DFT results

Task: estimate the r²SCAN result for rhombohedral KNbO3 in R3m (+0.8% biaxial strain in the (11-20) plane).
Answer: strain energy per atom 1.056 meV per atom and avg. in-plane stress (+ = tension) 1.917 GPa

Q: What does r²SCAN give for Cd3ZnTe3S in Pmm2 (-1% axial strain in the [001] direction)?
A: The strain energy per atom is 0.256 meV per atom and the axial stress under uniaxial loading (tensile positive) is -0.264 GPa.

Task: estimate the PET-MAD-S 1.6 (machine-learned potential) result for Pt3CuAl2 in P3m1 ((0001) in-plane biaxial strain of +3.6%, no out-of-plane cell relaxation).
Answer: strain energy per atom 40.32 meV per atom and avg. in-plane stress (+ = tension) 10.85 GPa

Task: estimate the r²SCAN result for AlGaTe3 in Cc (+2% biaxial strain in the (100) plane).
Answer: strain energy per atom 4.452 meV per atom and avg. in-plane stress (+ = tension) 1.033 GPa

Task: estimate the bond-order (force field) result for wurtzite zinc telluride in P6_3mc ((10-10) in-plane biaxial strain of +1.5%, no out-of-plane cell relaxation).
Answer: strain energy per atom 4.816 meV per atom and avg. in-plane stress (+ = tension) 1.757 GPa

Q: What does GGA-PBEsol give for zincblende boron arsenide (+1.6% strain along [110], no Poisson relaxation)?
A: The strain energy per atom is 3.363 meV per atom and the axial stress under uniaxial loading (tensile positive) is 4.945 GPa.

Q: What does HSE give for RuPtO4 in Cmmm (ε_biax = -1.2% in the (001) plane)?
A: The strain energy per atom is 4.504 meV per atom and the avg. in-plane stress (+ = tension) is -5.835 GPa.

Task: estimate the DFT-LDA result for cotunnite HfO2 in Pnma (-1.2% biaxial strain in the (001) plane).
Answer: strain energy per atom 4.362 meV per atom and avg. in-plane stress (+ = tension) -6.287 GPa

Q: What does PET-OMAD-S (machine-learned potential) give for Pb3Sn2S4Se in R3m (ε_biax = +1.6% in the (0001) plane)?
A: The strain energy per atom is 2.329 meV per atom and the avg. in-plane stress (+ = tension) is 0.938 GPa.

Q: What does MACE-MPA-0 (machine-learned potential) give for Sr2IrCd in Cm (+2.25% biaxial strain in the (001) plane)?
A: The strain energy per atom is 9.470 meV per atom and the avg. in-plane stress (+ = tension) is 1.784 GPa.

Task: estimate the r²SCAN result for BeZn4S5 in I-4m2 (+2.4% biaxial strain in the (001) plane).
Answer: strain energy per atom 6.748 meV per atom and avg. in-plane stress (+ = tension) 2.379 GPa

Task: estimate the PET-OMat-S (machine-learned potential) result for Föppl-structure lithium peroxide (ε_biax = -0.8% in the (0001) plane).
Answer: strain energy per atom 0.742 meV per atom and avg. in-plane stress (+ = tension) -1.857 GPa

Q: What does SOGGA11 give for CdHg4SeTe4 in R3m ((11-20) in-plane biaxial strain of +4.5%, no out-of-plane cell relaxation)?
A: The strain energy per atom is 14.91 meV per atom and the avg. in-plane stress (+ = tension) is 1.405 GPa.

Task: estimate the optB88-vdW result for tungstenite (tungsten disulphide) in P6_3/mmc (+3% strain along [11-20], no Poisson relaxation).
Answer: strain energy per atom 11.49 meV per atom and axial stress under uniaxial loading (tensile positive) 6.400 GPa

Task: estimate the MS-B86bl result for CsRb2Ir3S6 in Cm (ε_biax = -1% in the (001) plane).
Answer: strain energy per atom 2.749 meV per atom and avg. in-plane stress (+ = tension) -1.939 GPa

Task: estimate the DFT-LDA result for lithium indium telluride in P-3m1 (+0.75% axial strain in the [11-20] direction).
Answer: strain energy per atom 0.196 meV per atom and axial stress under uniaxial loading (tensile positive) 0.400 GPa

Task: estimate the r²SCAN result for Cd2HfSnO6 in R3 ((0001) in-plane biaxial strain of +3%, no out-of-plane cell relaxation).
Answer: strain energy per atom 31.60 meV per atom and avg. in-plane stress (+ = tension) 12.51 GPa

Task: estimate the GGA-PBEsol result for In3GaN2As2 in Cm (ε_biax = -1% in the (010) plane).
Answer: strain energy per atom 2.122 meV per atom and avg. in-plane stress (+ = tension) -1.685 GPa

Task: estimate the DFT-LDA result for NaZn2GaO4 in I-42m (ε_biax = -1% in the (110) plane).
Answer: strain energy per atom 1.020 meV per atom and avg. in-plane stress (+ = tension) -1.355 GPa

Q: What does PET-OMat-S (machine-learned potential) give for LaCu2Ga3 in P6/mmm (ε_biax = +1.6% in the (10-10) plane)?
A: The strain energy per atom is 4.307 meV per atom and the avg. in-plane stress (+ = tension) is 2.388 GPa.

Task: estimate the r²SCAN result for Ge2N2O in Cmc21 (+1% uniaxial strain along [010]).
Answer: strain energy per atom 0.642 meV per atom and axial stress under uniaxial loading (tensile positive) 1.500 GPa

Q: What does DFT-LDA give for chalcopyrite CuGaS2 in I-42d (-3% uniaxial strain along [110])?
A: The strain energy per atom is 5.791 meV per atom and the axial stress under uniaxial loading (tensile positive) is -3.417 GPa.

Task: estimate the DFT-LDA result for cubic cadmium selenide in F-43m ((111) in-plane biaxial strain of +3%, no out-of-plane cell relaxation).
Answer: strain energy per atom 18.16 meV per atom and avg. in-plane stress (+ = tension) 3.526 GPa

Q: What does GFN1-xTB (tight binding) give for SnGe in P-3m1 (ε_biax = +1.6% in the (0001) plane)?
A: The strain energy per atom is 3.810 meV per atom and the avg. in-plane stress (+ = tension) is 1.359 GPa.

Task: estimate the PET-OMAD-S (machine-learned potential) result for MgZn4O5 in I4/mmm (+1.5% biaxial strain in the (100) plane).
Answer: strain energy per atom 4.202 meV per atom and avg. in-plane stress (+ = tension) 4.569 GPa

Task: estimate the r²SCAN result for InAl4P3As2 in Imm2 (ε_biax = -2.4% in the (001) plane).
Answer: strain energy per atom 10.28 meV per atom and avg. in-plane stress (+ = tension) -3.143 GPa

Task: estimate the GGA-PBEsol result for wurtzite-derived Mg2SbN3 in Cmc2_1 (-2.4% strain along [001], no Poisson relaxation).
Answer: strain energy per atom 4.515 meV per atom and axial stress under uniaxial loading (tensile positive) -4.249 GPa

Q: What does rev-vdW-DF2 give for TaNbBi2 in Pmm2 (ε_biax = +1% in the (010) plane)?
A: The strain energy per atom is 1.273 meV per atom and the avg. in-plane stress (+ = tension) is 0.768 GPa.

Task: estimate the GGA-PBEsol result for Ga3AlN3P in R3m (+1% biaxial strain in the (0001) plane).
Answer: strain energy per atom 2.658 meV per atom and avg. in-plane stress (+ = tension) 3.284 GPa

Q: What does PBEsol+D3(BJ) give for B4P3Sb in P3m1 (+1% axial strain in the [1-100] direction)?
A: The strain energy per atom is 1.056 meV per atom and the axial stress under uniaxial loading (tensile positive) is 2.685 GPa.

Task: estimate the LAK result for scandium oxysulfide in P-3m1 (-1.5% axial strain in the [0001] direction).
Answer: strain energy per atom 1.550 meV per atom and axial stress under uniaxial loading (tensile positive) -3.164 GPa

Task: estimate the GFN1-xTB (tight binding) result for beta-tin (+3% axial strain in the [110] direction).
Answer: strain energy per atom 4.845 meV per atom and axial stress under uniaxial loading (tensile positive) 2.221 GPa